Simulation summary

DFT-r2SCAN gives hexagonal CuGeTi (P-62m, hexagonal) a formation energy of -0.4 eV per atom.
MACE-MPA-0 (machine-learned potential) gives orthorhombic CuPtW₂ (Pmmm, orthorhombic) a formation energy of 0.1 eV per atom.
SevenNet-0 (machine-learned potential) gives Zr2CrN (R-3m) a formation energy of -0.6 eV per atom.
r²SCAN+SOC gives orthorhombic Br₃ClCs₂Pd (Amm2, orthorhombic) a formation energy of -1.5 eV per atom.
DFT-PBEsol predicts that cubic HfMo₄Sc (F-43m, cubic) has a formation energy of -0.1 eV per atom.
DFT (LDA) gives Hg3Sb2Cl2 (P-1) a formation energy of -0.3 eV per atom.
DFT-PBEsol gives tetragonal Cr₅FeIr₂N₂ (I4/mmm, tetragonal) a formation energy of -0.3 eV per atom.
DFT-HSE06 predicts that La5YAu4Ag2 (I4mm) has a formation energy of -0.6 eV per atom.
PBEsol+D3(BJ) predicts that orthorhombic AlGa₃N₂P₂ (Cmm2, orthorhombic) (remark: doubtful: it includes the strain energy of another functional's geometry) has a formation energy of -0.4 eV per atom.
N12 predicts that tetragonal HfNi₄Sb₄TiZr (I-4, tetragonal) has a formation energy of -0.6 eV per atom.
r²SCAN+D3(BJ)-ATM predicts that orthorhombic Cs₂Na₂Te₄Ti (C222, orthorhombic) has a formation energy of -1.1 eV per atom.
SevenNet-l3i5 (machine-learned potential) predicts that rhombohedral Ag₃Au₂ (R-3m, rhombohedral) has a formation energy of 0.0 eV per atom.
DFT-r2SCAN predicts that trigonal BaS₆Ta₂ (P-31m, trigonal) has a formation energy of -1.4 eV per atom.
RPA@r²SCAN predicts that YTi2InC (P4/mmm) has a formation energy of -0.5 eV per atom.
DFT-PBEsol predicts that cubic AuMgPtSc (F-43m, cubic) has a formation energy of -0.9 eV per atom.
r²SCAN+D3(BJ)-ATM predicts that tetragonal AgAs₂Se₂Tl₃ (P-4m2, tetragonal) has a formation energy of -0.1 eV per atom.
DFT-HSE06 gives trigonal LuSi₂SrZn₂ (P-3m1, trigonal) (remark: doubtful: it includes the strain energy of another functional's geometry) a formation energy of -0.5 eV per atom.
DFT-r2SCAN predicts that tetragonal AgCaGa₂Ge (I4mm, tetragonal) has a formation energy of -0.4 eV per atom.
PET-OMat-S+D3(BJ) (machine-learned potential) predicts that AuC4N3 (Ima2) has a formation energy of 0.5 eV per atom.
MACE-MPA-0 (machine-learned potential) predicts that tetragonal FePdSc₂ (P4/mmm, tetragonal) has a formation energy of -0.5 eV per atom.
DFT-PBEsol predicts that tetragonal AgLaPt (P4/nmm, tetragonal) has a formation energy of -0.7 eV per atom.
r²SCAN+D3(BJ) predicts that rhombohedral CdMgO₇Zn₅ (R3m, rhombohedral) has a formation energy of -1.7 eV per atom.
vdW-DF2 predicts that monoclinic HfIn₅Pt₄ (C2/m, monoclinic) (remark: doubtful: it includes the strain energy of another functional's geometry) has a formation energy of -0.3 eV per atom.
DFT-r2SCAN gives Cu2ZnZrSe4 (I-42m) a formation energy of -0.8 eV per atom.
DFT-HSE06 gives trigonal Mo₂W₇ (P-3m1, trigonal) (remark: doubtful: it includes the strain energy of another functional's geometry) a formation energy of 0.0 eV per atom.
DFT (LDA) predicts that monoclinic LuN₂Sc (C2/m, monoclinic) (remark: doubtful: it includes the strain energy of another functional's geometry) has a formation energy of -2.2 eV per atom.
DFT-r2SCAN gives orthorhombic As₂GaInO₈ (Immm, orthorhombic) a formation energy of -1.5 eV per atom.
DFT-r2SCAN predicts that CaAgInSi2 (I-4m2) has a formation energy of -0.2 eV per atom.
MACE-MPA-0 (machine-learned potential) gives monoclinic Bi₃Cd₃GaIn₂S₃ (Cm, monoclinic) a formation energy of -0.3 eV per atom.
MACE-MPA-0 (machine-learned potential) predicts that rhombohedral InNTi₂ (R-3m, rhombohedral) has a formation energy of -1.1 eV per atom.
PBEsol+SOC predicts that cubic AlH₆La (Fm-3m, cubic) has a formation energy of -0.1 eV per atom.
DFT-HSE06 predicts that orthorhombic AlAsGa₂Sb₂ (Imm2, orthorhombic) (remark: doubtful: it includes the strain energy of another functional's geometry) has a formation energy of -0.3 eV per atom.